DFT results

Crystal  System  Theory  Remark  Result
Si(111), with one H on each top Si atom  etch step (*Si)SiH2F + H2O(g) → *SiH + SiH2F(OH)(g) (H2O breaking the last Si-Si back bond), 1.15 nm² cell  HSE06-D3(BJ)//r2SCAN+rVV10  r2SCAN+rVV10 missed its lab check on barriers  Ea (from the adsorbed state) 1.20 eV; relative TS energy (separated reactants = 0) 1.01 eV; E(TS) − E(adsorbed products) 1.90 eV; overall energy barrier (largest increase from any state to a subsequent one, including desorption) 1.20 eV
α-cristobalite SiO2(101) with 4.9 single silanols per nm²  etch step (*O)3SiCl + H2O(g) → (*O)2SiCl(OH) + *OH (H2O breaking the Si-O back bond), 1.63 nm² cell  RPBE//r2SCAN+rVV10  r2SCAN+rVV10 missed its lab check on barriers; a higher saddle may lie on the way  Ea (from the adsorbed state) 1.84 eV; relative TS energy (separated reactants = 0) 1.51 eV; Ea (reverse) 1.16 eV